First-principles data

Within rev-vdW-DF2, TiCpCl adsorbed on Si-terminated C54-TiSi2(111) precovered with 8.8 Si per nm² (surface cell area 1.36 nm²) is found to have an adsorbate net charge from Bader charge analysis of 0.50 e, an adsorbate-induced work function change of -0.44 eV and an upper end of the adsorbate's harmonic vibrational spectrum of 3167 cm-1.
the surface reaction MoNI3(ads) + H(ads) → MoNI2(ads) + HI(ads) on Mo/N-terminated β-Mo2N(001) was studied in optB88-vdW//rev-vdW-DF2 (remark: the same calculation in rev-vdW-DF2 missed its lab check; the program warned about an electronic state; the barrier may be far too high, as the path may not begin at the reactant's lowest pose; no saddle, and the path may rise further), where its maximum energy along the proposed reaction path, relative to the separately adsorbed reactants equals 2.99 eV.
Within CCSD(T)//ωB97X-D3(BJ), the gas-phase dissociative ionization e⁻ + SeMe(NHMe) → SeMe⁺ + NHMe + 2 e⁻ (remark: not checked against measurements) is found to have a thermodynamic threshold (T = 0 K) of 11.11 eV.
CH2NHC adsorbed on Si-terminated CoSi2(111) was studied in rev-vdW-DF2, where its smallest bond length between C of the adsorbate and Si of the surface equals 1.84 angstrom, its smallest bond length between C of the adsorbate and Co of the surface equals 1.85 angstrom, its max. C-N bond length (adsorbate) equals 1.47 angstrom, its d(N–H) in the adsorbate equals 1.02 angstrom and its d(C–H) in the adsorbate equals 1.10 angstrom.
Decohesion between adjacent (0001) planes in silicon(IV) oxide (P3121, No. 152) (trigonal α-quartz polymorph) was studied in r²SCAN (remark: this method missed its lab check; may depend on the slab's thickness; the slab may have begun to change phase, so it may depend on the thickness; leaves out plastic flow and lattice trapping), where its lowest mode-I Griffith critical stress intensity KG among all crack-front directions equals 0.35 MPa m^0.5 and its mode I critical stress intensity factor from the Griffith criterion, maximized over crack-front directions equals 0.352 MPa m^0.5.
A Cl atom (in Cl2Hf; bonded to Hf, and to Ti of the surface; one of 2 alike) of the adsorbed product of the step HfCl3* → HfCl2* + Cl* (earlier: HfCl4 dissociates at its bond to Cl) on bare TiN(100) (coverage 0.86 per nm²) was studied in r2SCAN ΔSCF on r2SCAN+rVV10 geometries (remark: not checked against measurements; the product may have lower forms), where its chemical shift of the chlorine 2p3/2 binding energy relative to chlorine bonded to hafnium in HfCl4 vapour, corrected by adding the work function of the adsorbate-free surface equals -3.78 eV, its Cl 2p3/2 XPS shift due to initial-state effects, relative to Hf-bound Cl in HfCl4 vapor, after adding the work function of the surface without adsorbate equals -1.58 eV and its final-state effect on the Cl 2p3/2 core-electron binding energy shift from Cl bonded to Hf in gaseous HfCl4, with energy scales aligned by adding the adsorbate-free surface's work function equals -2.20 eV.
The reaction O-[C3H9Si]* + HfCl4 → O-HfCl3* + [C3H9Si]Cl at a full inhibitor layer of (dimethylamino)trimethylsilane (bound by SiMe3(NMe2) + H* → SiC3H9* + C2H7N; 2.7 per nm²), less one molecule per cell, on amorphous Al2O3 with 7.2 OH per nm² (1.11 nm² cell) was studied in rev-vdW-DF2//r2SCAN+rVV10 (remark: not checked against measurements; one patch of a glass that a learned potential made; the slab has a lower form), where its TS energy relative to separated reactants equals 0.11 eV, its reaction barrier from the adsorbed state equals 1.69 eV, its reaction energy to the adsorbed products, relative to the separated reactants equals -1.21 eV and its E(separated products) − E(separated reactants) equals -0.51 eV.
The etch step Cl2(g) → Cl (on a further Si) + Cl (on a further Si), with the surface's Si-Si and Si-Si parted (the first reaction of Cl2 near the Si-Si back bond of (*Si)SiCl3; once the site has reacted with 2 HCl) on Si(111), with one H on each top Si atom (1.15 nm² cell) was studied in HSE06-D3(BJ)//r2SCAN+rVV10 (remark: not checked against measurements), where its ΔE_ads before reaction (negative if bound) equals -0.29 eV and its reaction energy referenced to the separated reactants equals -0.81 eV.